Simulation summary

compound & symmetry & case & functional & remark & result & observed \\
\hline
In2Zn2Se5 & C2 & - & r²SCAN+rVV10 & - & formation energy from the elements -0.8 eV atom⁻¹ & - \\
IrV2O7 & C2/c & - & HSE06+D3 & - & magnetic moment per atom 0.1 μB/atom & - \\
Fe2BaS4 & Cccm & - & the RPA on the spins' coupling (on r²SCAN+U's orbitals) & - & E_AFM − E_FM (RPA) -543 meV per magnetic atom & - \\
Sc2RhO5 & Pmn21 & - & r2SCAN & the magnetic order is undecided & magnetic moment per atom 0.0 μB/atom & - \\
BiAtO2 & R-3m & - & r2SCAN & - & V/N 21 Å3/atom & - \\
CuCaAs & P4/nmm & - & HSE06 under pressure (with r²SCAN's cells and pressures) & - & derivative of the minimum direct HSE06 bandgap with respect to ln V 1.89 eV & - \\
Ir6Hf2B & Fm-3m & - & r2SCAN & - & shear modulus of elasticity 161 GPa; E 410 GPa & - \\
PtFr2Sb2 & Cmcm & - & G0W0 with spin-orbit coupling & - & calculated band gap E_g 1.2 eV & - \\
PtSrS3 & Pnma & - & r2SCAN & - & bulk elastic modulus 68 GPa & - \\
Al2Si2O7 & C2/m & - & r2SCAN & - & formation energy from the elements -3.1 eV atom⁻¹ & Al2Si2O7 (phase not stated): formation enthalpy -767.5 kcal/mol (298 K) \\
TiCrGe & Pnma & (112) surface & r2SCAN & - & E_vac − E_F 4.3 eV & - \\
SnGaSbSe5 & Pnma & - & r²SCAN+rVV10 & - & calculated band gap E_g 0.1 eV & - \\
TaTcO6 & R3 & - & a learned potential, on a structure that the potential relaxed and DFT didn't & - & volume of the MLFF-optimized structure without DFT optimization 12.94 Å3/atom; MLIP formation energy (MLIP-relaxed structure, no DFT relaxation) -1.906 eV atom⁻¹; MLIP energy above competing phases (MLIP-relaxed structure, no DFT relaxation) 134 meV/atom & - \\
TaYF8 & P-1 & - & HSE06+D3 & - & calculated lowest direct bandgap 7.46 eV; volumetric mass density 5.49 g/cm³ & - \\
CuGaGeP3 & P2221 & no spin & r²SCAN+rVV10 & - & formation energy from the elements -0.2 eV atom⁻¹ & - \\
Sr3C3I2 & Cmcm & - & r²SCAN+rVV10 & - & magnetic moment per atom 0.0 μB/atom & - \\